Simulation summary

clean (100) surface of TiN, reaction Ru(tmm)(CO)3 → Ru(tmm)(CO)2* + CO* (Ru(tmm)(CO)3 = tricarbonyl(trimethylenemethane)ruthenium) at a full inhibitor layer of bis(dimethylamino)dimethylsilane (bound by SiMe2(NMe2)2 → SiC4H12N* + C2H6N*; 1.1 per nm²), 1.78 nm² cell, gas at 10 Pa | transition-state theory on r2SCAN+rVV10 (remark: not checked against measurements; its electronic state is in doubt; no saddle was found; the products lie above the transition state; with estimated vibrations) | log10 of the gross forward rate per site in s⁻¹ at 250 °C, not corrected for the reverse reaction -3.1
bare Mo(110), reaction MoCl5 → MoCl4* + Cl* at a full inhibitor layer of C6H6 (bound by C6H6 → C6H5* + ½ H2; 2.6 per nm²), less one molecule per cell,, 1.54 nm² cell, gas at 10 Pa | transition-state theory on rev-vdW-DF2//r2SCAN+rVV10 (remark: not checked against measurements; its electronic state is in doubt; no saddle was found; the products lie above the transition state; with estimated vibrations) | log10 of the gross forward rate per site in s⁻¹ at 400 °C, not corrected for the reverse reaction 4.1
methylated amorphous SiO2 (a model of SiOCH), with 2.8 Si-CH3 and 1.4 OH per nm², reaction O-H* + IiPr → O* and (IiPr·H)* (IiPr = 1,3-diisopropylimidazol-2-ylidene), 1.45 nm² cell, gas at 10 Pa | transition-state theory on optB88-vdW//r2SCAN+rVV10 (remark: r2SCAN+rVV10 missed its lab check on sticking probabilities; no saddle was found; one patch of a glass that a learned potential made; the slab may have a lower form) | log10 of the gross forward rate per site in s⁻¹ at 250 °C, not corrected for the reverse reaction 4.3
pristine Co(0001), reaction MoOF4 → MoOF3* + F*, 0.84 nm² cell, gas at 10 Pa | transition-state theory on optB88-vdW//r2SCAN+rVV10 (remark: r2SCAN+rVV10 missed its lab check on sticking probabilities; no saddle was found; the adsorbed molecule has a nearly broken bond) | log10 of the gross forward rate per site in s⁻¹ at 250 °C, not corrected for the reverse reaction 4.2
pristine W(110), reaction Si2Cl6 → Si(SiCl3)Cl2* + Cl* at a full inhibitor layer of butanethiol (bound by BuSH → C4H9* + S* + ½ H2; 2.7 per nm²), less one molecule per cell,, 1.48 nm² cell, gas at 10 Pa | transition-state theory on rev-vdW-DF2//r2SCAN+rVV10 (remark: not checked against measurements; with estimated vibrations) | log10 of the gross forward rate per site in s⁻¹ at 400 °C, not corrected for the reverse reaction 4.1
amorphous Ta2O5 film surface with an areal OH density of 4.7/nm², reaction O-H* + Mo(C6H6)2 → O-Mo(C6H6)(C6H6·H)*, 1.27 nm² cell, gas at 10 Pa | transition-state theory on optB88-vdW//r2SCAN+rVV10 (remark: r2SCAN+rVV10 missed its lab check on sticking probabilities; a lower path may exist; a structure isn't fully relaxed; one patch of a glass that a learned potential made; the slab has a lower form) | log10 of the gross forward rate per site in s⁻¹ at 250 °C, not corrected for the reverse reaction 0.0
bare amorphous Al2O3, reaction Hf(MeCp)2Me(OMe) → Hf(MeCp)2(OMe)* + Me* (Hf(MeCp)2Me(OMe) = methoxo(methyl)bis(methylcyclopentadienyl)hafnium), 1.11 nm² cell, gas at 10 Pa | transition-state theory on HSE06-D3(BJ)//r2SCAN+rVV10 (remark: r2SCAN+rVV10 missed its lab check on sticking probabilities; no saddle was found; one patch of a glass that a learned potential made; the adsorbed molecule has a nearly broken bond) | log10 of the gross forward rate per site in s⁻¹ at 250 °C, not corrected for the reverse reaction 4.1
pristine C54-TiSi2(001), reaction MoO2Cl2 → MoO2Cl* + Cl* at a full inhibitor layer of (dimethylamino)trimethylsilane (bound by SiMe3(NMe2) → SiC3H9* + C2H6N*; 1.3 per nm²), less one molecule per cell,, 1.57 nm² cell, gas at 10 Pa | transition-state theory on r2SCAN+rVV10 (remark: not checked against measurements; the slab has a lower form; with estimated vibrations) | log10 of the gross forward rate per site in s⁻¹ at 400 °C, not corrected for the reverse reaction 4.2